Computed values

## clean (100) surface of copper, surface Cu atom (bonded to H and 8 Cu; level with the adsorbate-free surface's top heavy atom; one of 4 alike) beside the adsorbed product of the step H2O → OH* + H* (H2O dissociates at a bond to H), coverage 0.99 per nm²
r2SCAN on r2SCAN+rVV10 geometries results
remark: the product may have lower forms
Bader atomic charge q(Cu) in the electronic ground state: 0.05 e
final-state Bader charge of Cu, including the core-hole charge: 0.51 e